DFT results

| Formula | Case | Method | Remark | C_Q(¹¹⁵In) [MHz] | Asymmetry parameter η of the electric field gradient tensor |
|---|---|---|---|---|---|
| amorphous InGaZnO4 of low density (5.24 g/cm³) | In atom (bonded to 5 O; 3.30 Å from the defect) at interstitial H (charge -1; as H on metal; nearest metals In at 1.8 Å, In at 2.8 Å, Ga at 3.0 Å, Zn at 3.2 Å and In at 3.3 Å) | r²SCAN | such values missed their lab check, which had only other elements; a learned potential made the glass; usually not the lowest form at this charge; includes a lasting rearrangement of the glass | -144 | 0.82 |